r2SCAN run on HfO2 in Pca21, B on O's site, on the 4a site with 3 Hf + 1 O neighbours at a mean 2.21 Å finished: QTAIM charge of the B atom with the defect in the +5 charge state = 2.41 e, QTAIM charge of the B atom with the defect in the +3 charge state = 1.13 e, QTAIM charge of the B atom with the defect in the +2 charge state = 0.57 e, QTAIM charge of the B atom with the defect in the +1 charge state = 0.10 e, QTAIM charge of the B atom with the defect in the 0 charge state = -0.53 e, QTAIM charge of the B atom with the defect in the -1 charge state = -0.88 e
r2SCAN run on indium gallium zinc oxide in R3m, B(In) defect (remark: this charge state isn't settled) finished: QTAIM charge of the B atom with the defect in the +3 charge state = 2.42 e